Computed values

diamond-cubic germanium in Fd-3m, interstitial vanadium, in its lowest form at each charge | HSE06 hybrid DFT | E_f(strained) − E_f(unstrained) for q = +2 at E_F = E_VBM, hydrostatic ΔV/V_0 = -1.5% 96 meV | E_f(strained) − E_f(unstrained) for q = +2 at E_F = E_VBM, hydrostatic ΔV/V_0 = +1.5% -92 meV | formation energy relative to the unstrained crystal at -2% biaxial strain in the (001) plane, most stable orientation, defect charge +2, Fermi energy at the valence band edge 370 meV | formation energy relative to the unstrained crystal at +2% biaxial strain in the (001) plane, most stable orientation, defect charge +2, Fermi energy at the valence band edge 198 meV | change in defect formation energy at -1% strain under uniaxial stress along [110] for charge state +2, most favorable orientation, Fermi level at the VBM 176 meV | change in defect formation energy at +1% strain under uniaxial stress along [110] for charge state +2, most favorable orientation, Fermi level at the VBM 47 meV
In-Ga-O in the amorphous phase (In:Ga at. ratio 2:1), H atom (neighbours Ga at 1.60 Å (which has 3 O), Ga at 2.05 Å (4 O); nearest O at 2.52 and 2.68 Å) at an O vacancy holding one H (charge 0; as H on metal; the missing O was bonded to 2 In and 2 Ga; nearest metals Ga at 1.9 Å, Ga at 2.1 Å, In at 2.2 Å, In at 2.6 Å and Ga at 3.4 Å) | HSE06 on r2SCAN geometries (remark: a learned potential made the glass; the structure isn't a minimum in HSE06; it may ionize in a larger cell; this form is never the stable one in HSE06) | local s spin magnetization inside the PAW sphere 0.007 electrons
bare Cu(100) surface, surface Cu atom (bonded to 8 Cu, and to O of the adsorbate; level with the adsorbate-free surface's top heavy atom; one of 6 alike) beside reacted H2O2 (split into 2 × OH (on Cu)), coverage 0.99 per nm² | r2SCAN on r2SCAN+rVV10 geometries (remark: other products may be lower) | ground-state QTAIM charge of Cu 0.15 e | Bader charge on Cu in the core-hole state, including the charge of the hole 0.62 e
gaseous WCl5(OEt), name: pentachloro(ethoxo)tungsten | G0W0@ωB97X-D3(BJ)//ωB97X-D3(BJ) (remark: not checked against measurements) | electron binding energy of occupied level 19, numbered downward from the highest with degenerate levels taken together 24.8 eV | electron binding energy of occupied level 20, numbered downward from the highest with degenerate levels taken together 25.0 eV | electron binding energy of occupied level 21, numbered downward from the highest with degenerate levels taken together 25.5 eV | electron binding energy of occupied level 22, numbered downward from the highest with degenerate levels taken together 32.2 eV
Ce-doped α-Ga2O3 (R-3c) with 3.12% of the Ga sites substituted (1.3×10²¹ cm⁻³), periodic array of neutral dopants, at the undoped r2SCAN lattice, no spin-orbit coupling | LAK on r2SCAN geometries (remark: not checked against measurements; dopant states pin the Fermi level, so the carrier count is an estimate) | ΔE_C on doping (host-core aligned) 0.133 eV | conduction-band-edge spectral weight after doping 91 % | proportion of the CBM wavefunction residing on Ce 1.2 % | CB edge exchange splitting (minority spin minus majority spin) 0.007 eV
In-Zn-O in the amorphous phase (In:Zn at. ratio 1:5), Zn atom (with a share of the trapped electrons; neighbours O at 1.95 and 1.97 Å; nearest metal Zn at 2.36 Å; 2.09 Å from the defect) at an O vacancy (charge 0; the missing O was bonded to 1 In and 3 Zn; nearest metals Zn at 1.6 Å, Zn at 2.1 Å, Zn at 2.3 Å, In at 2.6 Å and Zn at 3.3 Å) | r2SCAN meta-GGA (remark: a learned potential made the glass) | change in atomic-sphere s occupancy Δn_s (same atom, with the defect minus without) 0.15
GaN, layered hexagonal, buckling suppressed by constraint, cation-site dopants Be (25%) and Ge (25%), stress-free, one quasi-random Ga24Be12Ge12N48 cell | DFT (PBEsol) (remark: not checked against measurements) | a 3.168 Å | c 4.798 Å
β-Si3N4(0001) with 6.0 NH2 and 6.0 NH per nm², etch step (*N)2(*NH)SiF + HF(g) + NH3(g) → (*N)2SiF2···*NH2 + NH3(g) (HF adding across the Si-N back bond (to *NH), with NH3 as the proton's relay), 1.50 nm² cell | transition-state theory on ωB97M-V//r2SCAN+rVV10 with a CCSD(T) cluster correction (remark: r2SCAN+rVV10 missed its lab check on barriers) | log10 of the kinetic constant in s⁻¹ for the adsorbed molecule passing over the barrier at 25 °C -19.4 | log10 of the kinetic constant in s⁻¹ for the adsorbed molecule passing over the barrier at 250 °C -6.0 | log10 of the kinetic constant in s⁻¹ for the adsorbed molecule passing over the barrier at 600 °C 1.0
amorphous In-Zn oxide (In:Zn = 5:1), O atom (of a hydroxyl; neighbours In at 2.17 Å (which has 5 O), In at 2.30 Å (5 O), In at 2.36 Å (5 O); H at 0.970 Å; 0.97 Å from the defect) at two interstitial H from a split H2 (charge 0; as one H on metal and a hydroxyl; the metals nearest to either H are In at 1.8 Å, Zn at 2.3 Å, Zn at 2.4 Å, In at 2.8 Å and In at 2.8 Å) | HSE06 ΔSCF on r2SCAN geometries (remark: a learned potential made the glass) | oxygen 1s core-level binding energy minus its mean value in the film without defects 2.36 eV
amorphous Ga2O3, O atom (bonded to 3 Ga; 3.99 Å from the defect) at an O vacancy holding one H (charge -1; as H on metal; the missing O was bonded to 3 Ga; nearest metals Ga at 1.6 Å, Ga at 1.9 Å, Ga at 2.1 Å, Ga at 3.2 Å and Ga at 3.4 Å) | r2SCAN meta-GGA (remark: such values missed their lab check; a learned potential made the glass; metals trap two of the electrons) | ¹⁷O C_Q 4.33 MHz | η_Q 0.27
gaseous HCNH, name: iminomethyl radical | binary-encounter-Bethe (BEB) theory on G0W0 levels//ωB97X-D3(BJ) (remark: not checked against measurements) | total electron ionization cross section at 10 eV 0.0823 Å² | total electron ionization cross section at 12 eV 0.235 Å² | total electron ionization cross section at 15 eV 0.627 Å² | total electron ionization cross section at 20 eV 1.52 Å² | total electron ionization cross section at 30 eV 2.94 Å² | total electron ionization cross section at 50 eV 4.19 Å²
reactant complex of the gas-phase addition MoO2Br2 + SiH3N(CH3)2 → MoO(N(CH3)2)(SiH3O)Br2, singlet | ωB97M-V//ωB97X-D3(BJ) (remark: not checked against measurements) | ΔH_298 with respect to the isolated reactants -58.1 kJ mol⁻¹
baddeleyite (zirconium dioxide), substitutional Ir impurity at the Zr site (Ir_Zr), charge +2, spin 3/2, about C1 symmetry, nucleus: Zr with 7 O at 2.03 to 2.42 Å, 3.4 Å from the atom with the most spin | PBEsol on HSE06 geometries (remark: hardly checked against measurements for such a metal; the isotropic part lacks core polarization) | ⁹¹Zr anisotropic hyperfine coupling constant b (A∥ = a + 2b) -0.89 MHz
V_O in amorphous Al-Sn-Zn-O (Al:Sn:Zn = 1:2:4 at. ratio), mean over sites | DD-PBE0 + transition-state theory with r2SCAN prefactors (remark: a learned potential made the glass; not checked against measurements; in r2SCAN it would probably ionise first at most sites; a larger cell would probably lower r2SCAN's barrier at some sites) | log10 of the vacancy hop rate (s⁻¹), lowest-barrier hop, charge state 0, 100 °C -7.5 | log10 of the vacancy hop rate (s⁻¹), lowest-barrier hop, charge state 0, 250 °C -1.5 | log10 of the vacancy hop rate (s⁻¹), lowest-barrier hop, charge state 0, 400 °C 1.9
reaction Ni(CH2CHCH2)2* → Ni(CH2CHCH2)* + CH2CHCH2* on the Ni/Si termination of NiSi(111) precovered by N(CH3)2 at 2.6 per nm², 1.16 nm² cell | RPBE//rev-vdW-DF2 (remark: the layer rearranges into a higher form than its reference, and a lower one may exist; no saddle was found on the path; the reactant is unbound in this method, so this means little) | activation energy along the proposed path, from the adsorbed reactant 0.41 eV
Si-N bond-breaking reaction in wet etching of silicon nitride by aqueous F⁻ (cluster model Si(OH)3-NHSiH3), 2 further explicit waters, etchant at 1 mol/L, associative path | ωB97M-V/C-PCM//B3LYP-D4 (remark: this method missed its lab check; the change with temperature is unreliable; ωB97M-V's Si-N barriers are far below those from measured etch rates) | log10(k_Eyring/s⁻¹) per bond at 80 °C with 1 mol/L etchant 3.6
α-Ga2O3 (R-3c) with Ge on 3.12% of the Ga sites (1.3×10²¹ cm⁻³), periodic array of neutral dopants, at the undoped r2SCAN lattice, no spin-orbit coupling | r2SCAN meta-GGA (remark: the same calculation in HSE06 missed its lab check) | rigid-band electron optical effective mass of the undoped host at equal carrier density 0.438 m₀ | unscreened free-carrier plasma energy from rigid filling of the undoped host's conduction bands to the same electron concentration 2.02 eV
(V_O + H) near the interface of In0.5Ga0.5As(110) with overlying Al2O3, 0.3 Å into the amorphous Al2O3 from interface 1, the upper (110) face of In0.5Ga0.5As against Al2O3 | r2SCAN meta-GGA (remark: one site in one model; includes a wider rearrangement of the stack; the passivant doesn't stay bonded at the defect; its depth differs with its charge; not checked against measurements) | ΔE_rxn for passivation at E_F = (E_C + E_V)/2 of In0.5Ga0.5As (molecular H2 reservoir, negative = exothermic) -0.27 eV
SiH2Cl2* → SiHCl2* + H* on a CoSi(100) slab (Co/Si-terminated) with a preadsorbed Cp coverage of 1.9 nm⁻², 1.56 nm² cell | harmonic transition-state theory on RPBE//rev-vdW-DF2 | base-10 logarithm of the forward reaction rate constant in s⁻¹ at 200 °C 10.9 | base-10 logarithm of the forward reaction rate constant in s⁻¹ at 300 °C 11.3 | base-10 logarithm of the forward reaction rate constant in s⁻¹ at 400 °C 11.6 | lg(k_rev/s⁻¹) at 300 °C, site-normalised, unit coverages 11.1 | log10 of the probability of reaction per impinging gas molecule at 300 °C, provided the layer does not block it -0.1
Al2SbAs in P-4m2, interstitial Li, an ordered alloy, with the pure elements as reservoirs | r2SCAN+rVV10 with HSE06 band edges (remark: a lower state may be missing; not checked against measurements) | formation energy with the Fermi level at midgap -0.63 eV | stable charge state q at midgap E_F 1 e
MgZnO2 in space group Pmc2₁ doped to 2.6×10²¹ cm⁻³ with Ge on the Mg sublattice (12.5% of sites), ordered alloy, periodic array of neutral dopants, at the undoped r2SCAN lattice, no spin-orbit coupling | HSE06 on r2SCAN geometries (remark: not checked against measurements; the host is distorted throughout the cell; the valence band edge is ill-defined) | calculated mean energy of the lowest impurity band in the gap above the valence band edge 0.17 eV | calculated E_min(IB) − E_VBM for the lowest in-gap impurity band 0.04 eV | calculated lowest gap impurity band, upper edge above the VBM 0.25 eV | percent occupancy of the lowest impurity band in the forbidden gap 100 % | share on Ge of the lowest impurity band in the gap 0.0 % | percentage of the lowest in-gap impurity band on the neighbors of Ge 25 %
Mo (molybdenum) in Im-3m, (100) cleavage with Fe replacing Mo atoms at the fracture plane, 2.52 Fe per nm² or 1 per 4 primitive cells of the plane, neutral cell, cut between atomic planes 1.58 Å apart | r2SCAN meta-GGA (remark: this method missed its lab check; not fully relaxed; r2SCAN probably overstates the clean faces' magnetism) | change in relaxed ideal work of fracture per Fe atom (energy at the new surface minus that in the bulk, negative if embrittling) -0.95 eV | relative change in relaxed work of separation with respect to the pure crystal -5.6 %
the reaction Rh(EtCp)(cod)* → Rh(cod)* + (EtCp)* on Rh(211) precovered with 7.9 O per nm², 1.78 nm² cell, cod: 1,5-cyclooctadiene | harmonic transition-state theory on RPBE//rev-vdW-DF2 (remark: may be too fast, as any rise to the separated fragments isn't counted; the reactant is unbound in this method, so this means little) | base-10 logarithm of the forward reaction rate constant in s⁻¹ at 200 °C -2.6 | base-10 logarithm of the forward reaction rate constant in s⁻¹ at 300 °C 0.1 | base-10 logarithm of the forward reaction rate constant in s⁻¹ at 400 °C 2.0
bulk solid phase of ZrF4 in C2/c, etch reaction ZrF4(s) + 4 HNMe2(g) → Zr(NMe2)4(g) + 4 HF(g) | HSE06-D3(BJ)//r2SCAN+rVV10 (remark: only r2SCAN+rVV10 has a lab check's verdict) | energy change of the overall reaction per etched atom 6.92 eV
Al2SiO5 on GaN(0001), Al atom (bonded to 4 O at 1.73 to 1.84 Å and 1 F at 2.10 Å; bonded to the added F; 2.8 Å into the amorphous Al2SiO5 from the interface at the Ga face (0001) of GaN) at a Ga dangling bond (backed by three N) with added F (charge 0; 0.2 Å into the GaN from the interface at the Ga face (0001) of GaN) in a stack | HSE06 hybrid DFT (remark: one small model of the interface) | ground-state intrinsic atomic orbital charge q_IAO of Al 1.33 e
zincblende gallium arsenide in F-43m, substitutional Sn impurity at the As site (Sn_As) | HSE06 hybrid DFT (remark: a charge may not be stable; not checked against measurements) | 0–0 transition energy for electron capture starting from charge state 0 1.04 eV | lattice relaxation energy for electron capture by the 0 charge state 0.26 eV | average vibrational quantum for electron capture by a centre of charge 0 27 meV | lower bound on the electron–phonon coupling strength (Huang–Rhys S) for electron capture at defect charge 0 9.4 | classical barrier for nonradiative electron capture in the 0 charge state 0.61 eV | photoluminescence peak energy for radiative recombination of a conduction-band electron with the defect in charge state 0 0.79 eV
second intermediate species formed when an aqueous NH2O⁻ ion breaks the silicon–germanium bond of the SiGe model compound SiH3-GeH3, 3 further explicit waters, etchant at 1 mol/L, associative path; at this point: with the bond broken and a new group on the center | B3LYP-D4/C-PCM | silicon–germanium separation along the bond to the leaving group 3.800 Å | new Si–O bond length 1.689 Å | ∠(new ligand–central atom–leaving group) 157 deg
hexagonal boron nitride, substitutional Al impurity at the B site paired with antisite N on the B sublattice (Al_B–N_B), at the measured lattice, charge -1, spin 1/2, about C1 symmetry, nucleus: N with 3 B at 1.43 to 1.48 Å, 1.48 Å from the atom with the most spin, the lower in isotropic coupling's size of 2 such | r2SCAN on HSE06 geometries (remark: this charge is never the stable one; a lower, rearranged state exists) | e²Qq/h (¹⁴N) -0.55 MHz | net spin within the atom's Voronoi cell 0.043 electrons
zincblende Si0.5Ge0.5, substitutional B impurity at the Ge site paired with a substitutional P impurity at the Si site (B_Ge–P_Si), an ordered alloy, charge 0, C3v symmetry, local vibrational mode: the highest of 5, 2-fold degenerate | r2SCAN meta-GGA | change in harmonic wavenumber when the defect's boron-11 atom is replaced by boron-10 23.2 cm-1
the reaction Cu(P(CH3)3)Cp(g) + 2 [AlH(CH3)2]2(g) → CuAl(s) + Al(CH3)2Cp(g) + 2 Al(CH3)3(g) + P(CH3)3(g) + 2 H2(g) | ωB97M(2) with measured sublimation enthalpies and rev-vdW-DF2's formation energy of the solid (remark: the same calculation in ωB97M-V missed its lab check) | ΔH_rxn(298 K) 0.82 eV
amorphous Ta2O5 surface with OH at an areal density of 4.7 nm⁻², surface O atom (bonded to Ta, and to Al of the adsorbate; 1.2 Å below the adsorbate-free surface's top heavy atom) beside the adsorbed product of the step O-H* + O-AlEt2* → (O)2AlEt* + C2H6 (earlier: AlEt3 monomer binds at O-H and loses Et as C2H6), coverage 0.79 per nm² | r2SCAN ΔSCF on r2SCAN+rVV10 geometries (remark: its lab check passed, but had no case like this; one small patch, and a learned potential made the glass; the surface is metastable, as it has a lower form; the product may have lower forms) | O 1s core-level binding energy (CLBE, from the surface's pre-adsorption vacuum level, aligned to one measured peak) 534.66 eV | O 1s core-level shift with respect to the substrate line -0.58 eV | initial-state contribution to the O 1s core-level shift relative to the substrate peak -0.95 eV | final-state term of ΔE_B(O 1s) relative to the substrate peak 0.37 eV
a free-standing (001) film of 6 cation layers cut from polar orthorhombic (Pca21) ZrO2, polar axis c, 1×2 cell, with 2 × (OH⁻ added on the positive face and H⁺ added on the negative face), doped with 2 La for Zr and 1 O vacancy per 53 Å² cell, dopants in the outermost cation layer at the polarization's negative face | LDA on r2SCAN+rVV10 geometries (remark: the same calculation in r2SCAN+rVV10 missed its lab check; the doped film is only metastable with the dopants in the middle; includes a rearrangement of a face with the dopants in the middle) | ΔE_seg referenced to the film's central layers (negative if exothermic) -0.715 eV per La